Simulation summary

Hg3S2Se [P3m1]; PET-OMat-S+D3(BJ) (machine-learned potential); volume: 27.1 Å³/atom
Nb4Ba5LiO15 [R-3m], neutral O vacancy (VO) (site 3 of 3), 25-atom cell, chemical potentials of the pure elements; HSE06 (remark: doubtful: it includes the strain energy of another functional's geometry); formation energy: 6.24 eV
Sn3Pd3Mg2 [P6_3/mcm], Mg-site Pb (PbMg), 1-in-8 replacement; rMS-RPBEl; density of states within about 0.4 eV of the Fermi energy: 0.347 states/eV per atom
ThNa2As2(10-11) surface [P-3m1], thickness t = 13.7 Å; r2SCAN; theoretical band gap: 0.35 eV
AuAgF6 [R-3], Hg substituting for Au, 1 in 4; PBEsol (remark: doubtful); net spin magnetic moment per cell: 0.477 Bohr magnetons; largest single-site spin moment (m_max): 0.069 Bohr magnetons
Cd3S2Te [Imm2], (010) surface, 12.8 Å film; HSE06; ⟨dNN⟩: 2.557 Å; slab thickness between the outermost nuclei: 11.11 Å; shortest interatomic distance d_min: 2.479 Å
GaInS3 [Cmc2_1], sheet, 1-layer; MACE-MPA-0+D3(BJ) (machine-learned potential); cleavage energy: 0.34 J m⁻²
Mn5Te6 [R-3]; HSE06 (remark: doubtful: it relaxed to a cell whose proportions differ from the given one's by over 8%); ΔEf: -0.57 eV per atom
Ga2Gd [P6/mmm]; HSE12s; theoretical band gap: 0.00 eV
La2Fe4AsPN2 [Amm2]; N12-SX; largest single-site spin moment (m_max): 2.966 Bohr magnetons
CsNaPo [P4/nmm], (100) surface, 5.4 Å film; HSE06; E_vac − E_VBM: 3.39 eV
AuScY2(100) surface [Imm2], thickness t = 5.4 Å; SCAN+rVV10; work function: 3.43 eV